PET-MAD-S 1.6 (machine-learned potential) gives a neutral Pb-site vacancy (next to 2 S and 4 Te) in Pb6STe5 (P-1) (vs. pure elements, 24 atoms/cell) a defect formation enthalpy ΔHf of 1.20 eV.
DFT (PBEsol) gives neutral interstitial C in BiZn2Au10 (P-1) (vs. pure elements, 26 atoms/cell) a defect formation enthalpy ΔHf of 3.30 eV.
WC gives the neutral Ga self-interstitial in GaBNP (P3m1) (vs. pure elements, 36 atoms/cell) (remark: doubtful: it includes the strain energy of another functional's geometry) a defect formation enthalpy ΔHf of 6.91 eV.
PET-MAD-S 1.6 (machine-learned potential) gives neutral antisite Se on the S sublattice (site 2 of 2) in a sheet of Sb2SSeTe (vs. pure elements, 20 atoms/cell) a defect formation enthalpy ΔHf of 0.02 eV.